crystal; symmetry; case; method; volume [Å³/atom]
MgZnS2; P3m1; 1 + 1 superlattice; r2SCAN meta-GGA; 21